DFT results

compound, case, functional, remark, result
a-In-Zn-O (cation ratio In:Zn = 1:2), "Zn atom (neighbours O at 2.03, 2.06, 2.11 and 2.28 Å; H at 1.65 Å; nearest metal Zn at 2.80 Å; 1.65 Å from the defect) at an O vacancy holding one H (charge -1; as H on metal; the missing O was bonded to 4 Zn; nearest metals Zn at 1.7 Å, Zn at 1.8 Å, Zn at 2.3 Å, Zn at 3.2 Å and Zn at 3.4 Å)", HSE06 ΔSCF on r²SCAN geometries, "not checked against measurements; a learned potential made the glass; it may ionize in a larger cell; metals trap two of the electrons, and in HSE06 such forms are almost never as stable as charge +1; includes a lasting rearrangement of the glass; without the cell's charged background, about 0.2 eV higher per unit of positive charge", zinc 2p core-level binding energy minus its mean value in the film without defects 0.33 eV
amorphous InGaZnO4 quenched at 3 K/ps, "Zn atom (neighbours O at 1.91, 1.96 and 2.11 Å; H at 1.56 Å; nearest metal Ga at 2.88 Å; 1.56 Å from the defect) at an O vacancy holding one H (charge -1; as H on metal; the missing O was bonded to 1 In, 1 Ga and 1 Zn; nearest metals Ga at 1.6 Å, In at 1.9 Å, Zn at 1.9 Å, Ga at 3.2 Å and In at 3.5 Å)", HSE06 ΔSCF on r²SCAN geometries, "not checked against measurements; a learned potential made the glass; metals trap two of the electrons, and in HSE06 such forms are almost never as stable as charge +1; includes a lasting rearrangement of the glass; without the cell's charged background, about 0.2 eV higher per unit of positive charge", zinc 2p core-level binding energy minus its mean value in the film without defects -0.12 eV
a-In-Zn-O (cation ratio In:Zn = 1:3), "Zn atom (neighbours O at 2.01, 2.04, 2.05 and 2.13 Å; H at 1.76 Å; nearest metal Zn at 2.78 Å; 1.76 Å from the defect) at an O vacancy holding one H (charge +1; as H on metal; the missing O was bonded to 1 In and 3 Zn; nearest metals Zn at 1.8 Å, Zn at 2.0 Å, In at 2.4 Å, Zn at 2.5 Å and Zn at 3.0 Å)", r²SCAN ΔSCF, "not checked against measurements; a learned potential made the glass; without the cell's charged background, about 0.2 eV higher per unit of positive charge", zinc 2p core-level binding energy minus its mean value in the film without defects 0.16 eV
"amorphous multicomponent oxide with In, Ga and Zn cations in a mole ratio of 2:1:2", "Zn atom (with a share of the trapped electrons; neighbours O at 1.97, 2.03 and 2.11 Å; nearest metal In at 2.71 Å; 2.46 Å from the defect) at an O vacancy holding one H (charge -1; as H on metal; the missing O was bonded to 1 Ga and 3 Zn; nearest metals Zn at 1.7 Å, Ga at 2.1 Å, Zn at 2.5 Å, Zn at 2.8 Å and In at 2.8 Å)", r²SCAN ΔSCF, "not checked against measurements; a learned potential made the glass; it may ionize in a larger cell; metals trap two of the electrons, and in HSE06 such forms are almost never as stable as charge +1; without the cell's charged background, about 0.2 eV higher per unit of positive charge", zinc 2p core-level binding energy minus its mean value in the film without defects 0.23 eV
a-Ga-Zn-O (cation ratio Ga:Zn = 1:5), "Zn atom (neighbours O at 1.86, 1.90 and 1.99 Å; nearest metal Zn at 2.85 Å; 2.22 Å from the defect) at an O vacancy (charge +2; the missing O was bonded to 1 Ga and 3 Zn; nearest metals Zn at 2.2 Å, Zn at 2.4 Å, Zn at 2.8 Å, Ga at 2.9 Å and Ga at 3.1 Å)", HSE06 ΔSCF on r²SCAN geometries, "not checked against measurements; a learned potential made the glass; includes a lasting rearrangement of the glass; without the cell's charged background, about 0.2 eV higher per unit of positive charge", zinc 2p core-level binding energy minus its mean value in the film without defects 1.43 eV
"amorphous multicomponent oxide with In, Ga and Zn cations in a mole ratio of 1:3:2", "Zn atom (neighbours O at 1.95, 1.97, 1.98 and 2.13 Å; nearest metal Ga at 2.95 Å; 2.15 Å from the defect) at interstitial H (charge +1; as a hydroxyl; nearest metals Zn at 2.2 Å, Zn at 2.4 Å, In at 2.6 Å, Zn at 2.6 Å and Ga at 2.9 Å)", HSE06 ΔSCF on r²SCAN geometries, "not checked against measurements; a learned potential made the glass; without the cell's charged background, about 0.2 eV higher per unit of positive charge", zinc 2p core-level binding energy minus its mean value in the film without defects 0.34 eV
a-In-Zn-O (cation ratio In:Zn = 1:5), "Zn atom (with a share of the trapped electrons; neighbours O at 1.97, 2.03 and 2.10 Å; nearest metal Zn at 2.56 Å; 1.56 Å from the defect) at an O vacancy (charge 0; the missing O was bonded to 4 Zn; nearest metals Zn at 1.6 Å, Zn at 1.7 Å, Zn at 1.8 Å, Zn at 2.5 Å and In at 3.0 Å)", HSE06 ΔSCF on r²SCAN geometries, not checked against measurements; a learned potential made the glass; it may ionize in a larger cell, zinc 2p core-level binding energy minus its mean value in the film without defects -0.01 eV
amorphous HfO2 on amorphous In3GaZn2O8, Zn atom (bonded to 3 O at 1.90 to 2.04 Å and 1 N at 2.01 Å; bonded to the added N; 1.3 Å into the amorphous In3GaZn2O8 from the interface) at an O vacancy with added NH (charge +2; 0.4 Å into the amorphous In3GaZn2O8 from the interface) in a stack, HSE06 ΔSCF, atoms' shifts narrowly missed their lab check; one small model of the interface; includes a wider rearrangement of the stack; the passivant doesn't stay bonded at the defect; a lower structure may be missing, "Zn 2p BE shift (reference: mean peak position inside the amorphous In3GaZn2O8, defect absent) 0.02 eV"
"amorphous multicomponent oxide with In, Ga and Zn cations in a mole ratio of 3:1:2", metal atom (of those within 4 Å) whose 1s level changes most at an O vacancy (charge +2), LAK ΔSCF on r²SCAN geometries, "not checked against measurements; a learned potential made the glass; without the cell's charged background, about 0.2 eV higher per unit of positive charge; some sites include a lasting rearrangement of the glass", "Zn 2p XPS binding-energy shift from the element's average in the defect-free film (mean over 12 Zn-occupied sites) 0.52 eV; lower end of the range of Zn 2p binding-energy shifts ΔEb at 12 Zn sites (zero at the Zn mean of the film without defects) -0.03 eV; maximum ΔEB(Zn 2p) over 12 Zn-occupied sites, referenced to the mean for Zn in the defect-free film 0.97 eV; Zn 2p core-level shift (CLS) averaged over the 6 sites with 4 O as bonded neighbours and referenced to the mean Zn binding energy in the defect-free film 0.46 eV"
a-In-Zn-O (cation ratio In:Zn = 2:1), "Zn atom (neighbours O at 1.94, 1.98, 1.98 and 2.01 Å; nearest metal In at 2.95 Å), defect-free quenched configuration #6", HSE06 ΔSCF on r²SCAN geometries, not checked against measurements; a learned potential made the glass, zinc 2p core-level binding energy minus its mean value in the film without defects 0.08 eV
amorphous Ga-Zn oxide (Ga:Zn = 5:1), "Zn atom (with a share of the trapped electrons; neighbours O at 1.95, 2.05 and 2.06 Å; nearest metal Ga at 2.46 Å; 4.11 Å from the defect) at interstitial H (charge -1; as a hydroxyl; nearest metals Ga at 2.4 Å, Ga at 2.5 Å, Zn at 2.8 Å, Ga at 2.9 Å and Ga at 3.0 Å)", HSE06 ΔSCF on r²SCAN geometries, "not checked against measurements; a learned potential made the glass; metals trap two of the electrons; includes a lasting rearrangement of the glass; without the cell's charged background, about 0.2 eV higher per unit of positive charge", zinc 2p core-level binding energy minus its mean value in the film without defects -0.25 eV
amorphous Ga-Zn oxide (Ga:Zn = 2:1), "Zn atom (neighbours O at 1.95, 1.99, 2.01 and 2.02 Å; nearest metal Zn at 2.94 Å; 2.43 Å from the defect) at interstitial H (charge +1; as a hydroxyl; nearest metals Ga at 2.4 Å, Zn at 2.4 Å, Ga at 2.6 Å, Ga at 3.1 Å and Ga at 3.3 Å)", LAK ΔSCF on r²SCAN geometries, "not checked against measurements; a learned potential made the glass; without the cell's charged background, about 0.2 eV higher per unit of positive charge", zinc 2p core-level binding energy minus its mean value in the film without defects 0.84 eV
amorphous Ga-Zn oxide (Ga:Zn = 1:1), "Zn atom (with a share of the trapped electrons; neighbours O at 1.85 and 2.36 Å; nearest metal Ga at 2.39 Å; 1.89 Å from the defect) at an O vacancy (charge 0; the missing O was bonded to 2 Ga and 1 Zn; nearest metals Ga at 1.7 Å, Zn at 1.9 Å, Ga at 2.9 Å, Ga at 3.0 Å and Ga at 3.6 Å)", LAK ΔSCF on r²SCAN geometries, not checked against measurements; a learned potential made the glass; includes a lasting rearrangement of the glass, zinc 2p core-level binding energy minus its mean value in the film without defects 0.75 eV
amorphous Ga-Zn oxide (Ga:Zn = 1:2), "Zn atom (with a share of the trapped electrons; neighbours O at 1.94, 2.04 and 2.19 Å; nearest metal Ga at 2.47 Å; 3.65 Å from the defect) at interstitial H (charge -1; as a hydroxyl; nearest metals Zn at 2.5 Å, Ga at 2.5 Å, Zn at 2.6 Å, Zn at 2.7 Å and Zn at 3.0 Å)", HSE06 ΔSCF on r²SCAN geometries, "not checked against measurements; a learned potential made the glass; metals trap two of the electrons, and in HSE06 such forms are almost never as stable as charge +1; includes a lasting rearrangement of the glass; without the cell's charged background, about 0.2 eV higher per unit of positive charge", zinc 2p core-level binding energy minus its mean value in the film without defects -0.25 eV
"amorphous multicomponent oxide with In, Ga and Zn cations in a mole ratio of 1:3:6", "Zn atom (with a share of the trapped electrons; neighbours O at 1.97, 2.09 and 2.21 Å; nearest metal Ga at 2.55 Å; 1.3 Å from the defect) at an O vacancy with one H 2.5 Å away (charge -1; as H on metal; the missing O was bonded to 1 Ga and 2 Zn; the metals nearest to the vacant site are Zn at 1.3 Å, Ga at 1.7 Å, Ga at 2.8 Å, Zn at 2.9 Å and Zn at 3.4 Å)", r²SCAN ΔSCF, "not checked against measurements; a learned potential made the glass; metals trap two of the electrons, and in HSE06 such forms are almost never as stable as charge +1; without the cell's charged background, about 0.2 eV higher per unit of positive charge", zinc 2p core-level binding energy minus its mean value in the film without defects 0.04 eV